## LaIrPdGa₂ (1 0 0) [P4/nmm, no. 129], 6.4 Å thick layer
PBEsol results
surface energy σ: 1.28 J/m²

## Ba₂YS₃ (0 1 0) [C2/m, no. 12], 18.9 Å thick layer
SevenNet-l3i5 (machine-learned potential) results
surface energy σ: 0.62 J/m²

## Mg₂Cd₂HgTe₅ (1 0 0) [Imm2, no. 44], 9.2 Å thick layer
HSE06 results
surface energy σ: 0.25 J/m²

## HfNiGe [Pnma], (010) surface, 3.8 Å film
r2SCAN+rVV10 results
surface energy σ: 2.25 J/m²

## trimanganese silicide (1 0 0) [Pmmn, no. 59], 8.2 Å thick layer
PBEsol results
remark: doubtful
surface energy σ: 2.31 J/m²

## In₃PAs₂ (1 0 0) [I4̄m2, no. 119], 6.4 Å thick layer
PBEsol results
surface energy σ: 0.64 J/m²

## RuSbP (1 0 0) [Pmn2₁, no. 31], 12.1 Å thick layer
SevenNet-0 (machine-learned potential) results
surface energy σ: 0.67 J/m²

## Cs₂PdS₂ (1 1 0) [Cmc2₁, no. 36], 10.6 Å thick layer
r2SCAN results
surface energy σ: 0.56 J/m²

## TaRu₅Si₄ (1 0 1) [P4/mmm, no. 123], 11.4 Å thick layer
HSE06 results
remark: doubtful: it includes the strain energy of another functional's geometry
surface energy σ: 2.87 J/m²

## Zr₆PdSe₂ (101̄0) [P6̄2m, no. 189], 6.4 Å thick layer
r2SCAN+SOC results
remark: doubtful: it includes the strain energy of another functional's geometry
surface energy σ: 1.32 J/m²

## Ba₂PtNi (112̄0) [R3m, no. 160], 6.5 Å thick layer
HSE06 results
remark: doubtful: it includes the strain energy of another functional's geometry
surface energy σ: 0.46 J/m²

## silver thioarsenate (1 0 0) [I4̄2m, no. 121], 5.6 Å thick layer
r2SCAN results
surface energy σ: 0.36 J/m²

## BaIr₄Si₄ (0 0 1) [I4/m, no. 87], 8.2 Å thick layer
vdW-DF3-opt2 results
remark: doubtful: it includes the strain energy of another functional's geometry
surface energy σ: 1.71 J/m²

## TiMoN [I41md], (110) surface, 5.9 Å film
r2SCAN results
surface energy σ: 2.84 J/m²

## Pt3Cu [R-3m], (11-20) surface, 8.2 Å film
HSE06 results
remark: doubtful: it includes the strain energy of another functional's geometry
surface energy σ: 2.10 J/m²

## KAgSe (1 0 0) [P4/nmm, no. 129], 4.4 Å thick layer
r2SCAN+D3(BJ)-ATM results
surface energy σ: 0.47 J/m²

## LaRhPdSi2 [I-4m2], (100) surface, 8.3 Å film
HSE06 results
remark: doubtful: it includes the strain energy of another functional's geometry
surface energy σ: 1.33 J/m²

## BaMgAg (1 0 0) [I4/mmm, no. 139], 4.7 Å thick layer
PET-OMAD-S (machine-learned potential) results
surface energy σ: 0.47 J/m²

## PtNi5Al6 [Cmmm], (010) surface, 18.5 Å film
EAM (force field) results
surface energy σ: 1.14 J/m²

## BaVAsO₆ (112̄0) [P312, no. 149], 7.5 Å thick layer
r2SCAN results
surface energy σ: 0.55 J/m²

## Nb5Mo4Al [P4/mmm], (110) surface, 4.6 Å film
HSE06 results
remark: doubtful: it includes the strain energy of another functional's geometry
surface energy σ: 2.64 J/m²

## TiNb₂Si₆ (0 0 1) [C222, no. 21], 6.6 Å thick layer
r2SCAN+SOC results
surface energy σ: 2.35 J/m²

## WRu₂Zn (1 1 0) [P4/mmm, no. 123], 4.3 Å thick layer
PBEsol results
surface energy σ: 2.53 J/m²

## KSrSb [P63/mmc], (11-20) surface, 11.5 Å film
HSE06 results
remark: doubtful: it includes the strain energy of another functional's geometry
surface energy σ: 0.47 J/m²